| formula | space group | theory | result |
|---|---|---|---|
| AuC2Sc4Zn | P-6m2, No. 187 | r2SCAN meta-GGA | magnetisation μ_0M 0.021 T; Fermi-level spin polarization -43 % |
| Y3Ag2Sn | Cmmm | r2SCAN meta-GGA | average imaginary part of the interband relative permittivity (800–2500 nm) 22 |
| PtY2Zn | Amm2, No. 38 | r2SCAN meta-GGA | L* 80; redness (a*) 1; CIELAB b* (+ yellow, − blue) 13; CIELAB chroma C* 13 |
| InLiMgMo3O12 | P-1, No. 2 | r2SCAN meta-GGA | hole effective mass m_h* at 3° from [010] 9.2 m₀ |